Computed values

We ran DFT-r2SCAN on Sm3Ir3O11 [Pn-3] (remark: 4f moments left out; the magnetic order is undecided) and found that its largest atomic moment is 0.51 μB, its magnetisation is 0.00 T and its lead of parallel spins over the best other order is -19 meV per magnetic atom.